Task: estimate the ωB97M-V//ωB97X-D3(BJ) result for the SnCl(C$_{2}$H$_{4}$)⁺ + Cl + 2e⁻ channel in electron ionization of gaseous SnCl$_{2}$(C$_{2}$H$_{4}$) (remark: not checked against measurements).
Answer: 0 K thermochemical threshold energy 10.51 eV

Task: estimate the r2SCAN-D4//ωB97X-D3(BJ) result for the gas-phase dissociative ionization e⁻ + SiHMe2Cl → SiMe2Cl⁺ + H + 2 e⁻ (remark: not checked against measurements).
Answer: 0 K thermochemical threshold energy 10.57 eV